DFT results

compound	space group	case	theory	remark	substitution energy E_sub [eV]
tetragonal In5PdZr	P4/mmm, No. 123	Ni incorporated on the Pd sublattice (Ni_{Pd}), 1 in 4	HSE06	-	0.9
n = 2 Ruddlesden–Popper Ti2Sr3O7	-	P incorporated on the Ti sublattice (P_{Ti}), 1 in 8	r2SCAN	-	5.4
A15 Nb3Sn	Pm-3n	Ta substituting for Nb, 1 in 24	HSE06	doubtful: the cells may differ in a second way, such as a distortion that only some of them made, so their differences needn't come from the stated change	0.0
tetragonal Sn2AlLa9	P4/mmm, No. 123	Pb incorporated on the Sn sublattice (Pb_{Sn}), 1 in 4	r²SCAN+SOC	-	0.2
monoclinic V2Mo2S5Te3	Cm, No. 8	Sb incorporated on the Te sublattice (Sb_{Te}) (site 3 of 3), 1 in 6	HSE06+D3(BJ)	doubtful: the cell isn't fully relaxed	0.5
huanzalaite (WMgO4)	-	Se incorporated on the O sublattice (Se_{O}) (next to 1 W), 1 in 16	r²SCAN+rVV10	doubtful: it includes the strain energy of another functional's geometry	5.8
cubic SnTe2	Pa-3, No. 205	Sb incorporated on the Te sublattice (Sb_{Te}), 1 in 16	optPBE-vdW	doubtful: it includes the strain energy of another functional's geometry	0.2
monoclinic Ga8Ni4Ca	C2/m, No. 12	Zn incorporated on the Ni sublattice (Zn_{Ni}), 1 in 8	r2SCAN	-	1.0
delta-Al3FeSi2	Pbcn, No. 60	Bi incorporated on the Si sublattice (Bi_{Si}), 1 in 8	PBEsol	-	1.7
B20 CoSi	-	Ni incorporated on the Si sublattice (Ni_{Si}), 1 in 16	PBEsol	doubtful	2.0
orthorhombic AlIn5	Fmmm, No. 69	Ge incorporated on the Al sublattice (Ge_{Al}), 1 in 4	HSE06	doubtful: the cells may differ in a second way, such as a distortion that only some of them made, so their differences needn't come from the stated change	0.2
hexagonal Al3Ni2Y	P6/mmm, No. 191	Si incorporated on the Al sublattice (Si_{Al}) (site 1 of 2), 1 in 18	PBEsol	-	-0.2
ilmenite TiMgO3	-	Te incorporated on the Mg sublattice (Te_{Mg}), 1 in 8	AM05	doubtful: it includes the strain energy of another functional's geometry	7.8
trigonal W3NbS6Te2	P3m1, No. 156	I incorporated on the S sublattice (I_{S}) (site 2 of 6), 1 in 18	r²SCAN+D3(BJ)	-	1.4
triclinic Al2Ga2N3As	P1, No. 1	Si incorporated on the As sublattice (Si_{As}) (next to 1 Al and 3 Ga), 1 in 4	MACE-MPA-0 (machine-learned potential)	-	1.0
In5Sn3	P4/mmm	Ag substituting for In (site 1 of 3), 1 in 20	PET-MAD-S 1.6 (machine-learned potential)	-	0.2
tetragonal VTa2Si2	P4/mbm, No. 127	Hf incorporated on the vanadium sublattice (Hf_{V}), 1 in 6	BEEF-vdW	-	-0.1
monoclinic W2NbS3Te3	Cm, No. 8	Se incorporated on the S sublattice (Se_{S}) (site 2 of 3), 1 in 9	PET-OMAD-S (machine-learned potential)	doubtful: it includes the strain energy of another functional's geometry	0.5
monoclinic W3TaS4Se4	Cm, No. 8	As incorporated on the Se sublattice (As_{Se}) (site 4 of 4), 1 in 8	r²SCAN+D3(BJ)-ATM+SOC	doubtful: it includes the strain energy of another functional's geometry	1.8
tetragonal Ir4Ba3Ge4	I-42m, No. 121	Co incorporated on the Ir sublattice (Co_{Ir}), 1 in 12	HSE06	-	1.6
trigonal MoZr4HfN6	P3m1, No. 156	Pb incorporated on the Zr sublattice (Pb_{Zr}) (site 1 of 4), 1 in 16	WC	doubtful: it includes the strain energy of another functional's geometry	6.1
SrRhPF	P4/nmm	Ir substituting for Rh, 1 in 8	PBEsol	doubtful	0.3
rhombohedral MnCN2	R-3m, No. 166	As incorporated on the N sublattice (As_{N}), 1 in 16	PBEsol	-	3.2
monoclinic Zr3Hf3CN3	Cm, No. 8	vanadium incorporated on the Hf sublattice (next to 3 N), 1 in 9	MACE-MPA-0 (machine-learned potential)	-	1.2